When Li2Ba2Mg2Al2GeSiN8 (space group P-4) is calculated with r²SCAN, the magnetization M is 0.0 μB per atom.
We ran r2SCAN+rVV10 on RbKMgSiTe₂Se₂ (space group Cmm2) and found that its magnetization M is 0.0 μB per atom.
We ran PBEsol on Ti2V3CrB2C4 (space group Amm2) and found that its magnetization M is 0.0 μB per atom.
We ran r²SCAN on Sc₃C₂ (space group Fddd) (remark: the magnetic order is undecided) and found that its magnetization M is 0.2 μB per atom.
When Sc₅MgAl₄ (space group P4/mmm) is calculated with r²SCAN, the magnetization M is 0.0 μB per atom.
We ran r²SCAN on LaZr₂CN₂ (space group P3̄m1) and found that its magnetization M is 0.0 μB per atom.
We ran r2SCAN+rVV10 on Mg3CrN4 (space group I-42m) and found that its magnetization M is 0.0 μB per atom.
We ran r²SCAN on Cs8Co3FeW3ReN14 (space group P1) and found that its magnetization M is 0.0 μB per atom.
When LaAlN₂ (space group I4̄2d) is calculated with r2SCAN+rVV10, the magnetization M is 0.0 μB per atom.
We ran r²SCAN on TiPt5Si (space group P4/mmm) and found that its magnetization M is 0.0 μB per atom.
We ran r²SCAN on Ba₇Sc₆Al₂O₁₉ (space group P6₃/mmc) and found that its magnetization M is 0.0 μB per atom.
When Hf₆NbN₈ (space group Fm3̄m) is calculated with PBEsol, the magnetization M is 0.0 μB per atom.
When BaAuSb (space group P6₃/mmc) is calculated with r²SCAN, the magnetization M is 0.0 μB per atom.
We ran vdW-DF3-opt2 on LiNH₂ (space group P2₁2₁2) and found that its magnetization M is 0.0 μB per atom.
When TaN₂H₂ (space group R3m) is calculated with r2SCAN+rVV10 (remark: the magnetic order is undecided), the magnetization M is 0.0 μB per atom.
When ZnAu₂SiS₄ (space group P4̄2c) is calculated with r2SCAN+rVV10, the magnetization M is 0.0 μB per atom.
We ran r²SCAN on LiSr₂OsO₆ (space group I4/m) (remark: the magnetic order is undecided) and found that its magnetization M is 0.1 μB per atom.
When Ni12In4N3 (space group Im-3m) is calculated with r²SCAN, the magnetization M is 0.0 μB per atom.
When SrTi₂N₃ (space group Immm) is calculated with PBEsol, the magnetization M is 0.0 μB per atom.
When Ba₄PoS₃ (space group C2/m) is calculated with r2SCAN+rVV10, the magnetization M is 0.0 μB per atom.
When KNa₅Ba₃O₆ (space group P2₁/m) is calculated with r2SCAN+rVV10, the magnetization M is 0.0 μB per atom.
We ran HSE06 on La₂Cu₂Ti₃O₁₀ (space group Cmce) and found that its magnetization M is 0.0 μB per atom.
We ran r2SCAN+rVV10 on LiTlZnO3 (space group C2221) and found that its magnetization M is 0.0 μB per atom.
When YClF₂ (space group Cmcm) is calculated with HSE06+D3, the magnetization M is 0.0 μB per atom.